DFT results

Q: What does transition-state theory on ωB97M-V//r2SCAN+rVV10 give for the reaction C2H3O2* + H2O → AcOH + OH* at a full inhibitor layer of acetic acid (bound by AcOH + OH* → C2H3O2* + H2O; 0.7 per nm²) on methylated a-SiO₂ slab modeling SiOCH, bearing 2.8 Si-CH₃ groups and 1.4 OH groups per nm² (in-plane cell area 1.45 nm², pressure of the gas 10 Pa) (remark: r2SCAN+rVV10 missed its lab check on layers' densities and losses; one patch of a glass that a learned potential made; the slab may have a lower form)?
A: The Arrhenius activation energy at 250 °C, relative to the adsorbed state is 0.51 eV, the log10 of the surface reaction rate constant relative to the adsorbed state, k in s⁻¹, T = 250 °C is 5.2, the log10 of the rate constant of the reverse reaction in s⁻¹ at 250 °C is 6.3, the lg(k_des/s⁻¹) for gaseous product desorption, T = 250 °C is 13.0 and the log10 of the fraction of impinging molecules that react at 250 °C is -6.3.

Q: What does transition-state theory on optB88-vdW//r2SCAN+rVV10 give for the reaction Si(nBu)(OH)3 → C4H11O3Si* + H* (by O-H scission, opening one of the surface's Si-N bonds; Si(nBu)(OH)3 = butyltrihydroxysilane) on amorphous Si₃N₄ with surface densities of 4.3 NH₂ and 4.3 NH per nm² (in-plane cell area 1.16 nm², pressure of the gas 10 Pa) (remark: r2SCAN+rVV10 missed its lab check on sticking probabilities; crowded by its periodic images; its edge-sharing tetrahedra may be unusually reactive; one patch of a glass that a learned potential made; the slab has a lower form)?
A: The Arrhenius activation energy at 250 °C, relative to the adsorbed state is 0.99 eV, the log10 of the surface reaction rate constant relative to the adsorbed state, k in s⁻¹, T = 250 °C is 2.8, the log10 of the rate constant of the reverse reaction in s⁻¹ at 250 °C is -2.0 and the log10 of the forward rate per site in s⁻¹ at 250 °C, ignoring the reverse reaction is 0.8.